DFT results

According to DFT (r2SCAN), the F–H complex (Fᵢ–Hᵢ) in wurtzite gallium nitride (P6₃mc) (total spin moment of 0 μB in the +2 charge state and 1 μB in the +1 charge state) (remark: the same atoms are lower as another defect; it has rearranged away from the named sites; one vibration describes it poorly; such values missed their lab check) has an effective phonon energy ħΩ in charge state +2, along the +2/+1 configuration coordinate of 45 meV and an effective phonon energy ħΩ in charge state +1, along the +2/+1 configuration coordinate of 32 meV.

At the DD-r2SCAN level, the Al–O complex (Al_Ga–Oᵢ) in monoclinic InGaZnO₄ (IGZO) (P2/m) (cation-ordered cell, M = 1 μB at charge +1, M = 0 μB at charge 0) (remark: such values missed their lab check) shows an effective phonon energy ħΩ in charge state +1, along the +1/0 configuration coordinate of 32 meV, a Franck–Condon shift dFC in charge state 0, from the geometry of charge state +1 of 1.59 eV, an electron–phonon coupling strength (Huang–Rhys factor) in charge state 0, from the geometry of charge state +1 of 42, an effective phonon energy ħΩ in charge state 0, along the +1/0 configuration coordinate of 35 meV and a free-to-bound emission linewidth at 0 K (electron capture in charge state +1) of 0.60 eV.

According to DFT (r2SCAN), Zn on Ga's site next to a vacancy of As in zinc-blende GaAs (F-43m) (net spin 1 μB at charge +1 and 0 μB at charge 0, in a metastable form at charge 0) (remark: one charge is never the lowest (negative U); one vibration describes it poorly; one charge would lose its carrier to a band; such values missed their lab check) has an effective phonon energy ħΩ in charge state +1, along the +1/0 configuration coordinate of 9 meV, an electron–phonon coupling strength (Huang–Rhys factor) in charge state 0, from the geometry of charge state +1 of 55, an effective phonon energy ħΩ in charge state 0, along the +1/0 configuration coordinate of 12 meV and a free-to-bound emission linewidth at 0 K (electron capture in charge state +1) of 0.14 eV.

According to hybrid DFT (HSE06), a Zn vacancy in cubic ZnTe (zinc telluride) (F-43m) (total spin moment of 1 μB in the -1 charge state and 0 μB in the -2 charge state) (remark: such values missed their lab check) has an effective phonon energy ħΩ in charge state -1, along the -1/-2 configuration coordinate of 8 meV, a Franck–Condon shift dFC in charge state -2, from the geometry of charge state -1 of 0.15 eV, an electron–phonon coupling strength (Huang–Rhys factor) in charge state -2, from the geometry of charge state -1 of 13, an effective phonon energy ħΩ in charge state -2, along the -1/-2 configuration coordinate of 10 meV and a free-to-bound emission linewidth at 0 K (electron capture in charge state -1) of 0.12 eV.

At the HISS level, the N–H complex (N_O–Hᵢ) in β-gallium oxide (C2/m) (3-fold Ga-coordinated O site, mean distance 1.87 Å, total magnetic moment 1 μB for q = +1 and 0 μB for q = 0, metastable configuration for q = +1) (remark: one charge is never the lowest (negative U); such values missed their lab check) shows an effective phonon energy ħΩ in charge state +1, along the +1/0 configuration coordinate of 30 meV, a Franck–Condon shift dFC in charge state 0, from the geometry of charge state +1 of 2.03 eV, an electron–phonon coupling strength (Huang–Rhys factor) in charge state 0, from the geometry of charge state +1 of 46, an effective phonon energy ħΩ in charge state 0, along the +1/0 configuration coordinate of 41 meV and a free-to-bound emission linewidth at 0 K (electron capture in charge state +1) of 0.62 eV.

According to hybrid DFT (HSE06), a Cl-for-O substitution in monoclinic zirconia (P2₁/c) (3-fold Zr-coordinated O site, mean distance 2.09 Å, total magnetic moment 0 μB for q = +3 and 1 μB for q = +2, metastable configuration for q = +2) (remark: it has rearranged away from the named sites; the same atoms are lower as another defect; one charge is never the lowest (negative U); one vibration describes it poorly; such values missed their lab check) has an effective phonon energy ħΩ in charge state +3, along the +3/+2 configuration coordinate of 39 meV, an electron–phonon coupling strength (Huang–Rhys factor) in charge state +2, from the geometry of charge state +3 of 120, an effective phonon energy ħΩ in charge state +2, along the +3/+2 configuration coordinate of 28 meV and a free-to-bound emission linewidth at 0 K (electron capture in charge state +3) of 0.76 eV.

According to DD-r2SCAN, a Mn-for-Ti substitution in anatase titanium dioxide (I4₁/amd) (total spin moment of 2 μB in the +1 charge state and 3 μB in the 0 charge state) (remark: the same atoms are lower as another defect; the spin is unsure; may be a broken-symmetry spin state; such values missed their lab check) has an effective phonon energy ħΩ in charge state +1, along the +1/0 configuration coordinate of 38 meV, a Franck–Condon shift dFC in charge state 0, from the geometry of charge state +1 of 1.37 eV, an electron–phonon coupling strength (Huang–Rhys factor) in charge state 0, from the geometry of charge state +1 of 26, an effective phonon energy ħΩ in charge state 0, along the +1/0 configuration coordinate of 47 meV and a free-to-bound emission linewidth at 0 K (electron capture in charge state +1) of 0.60 eV.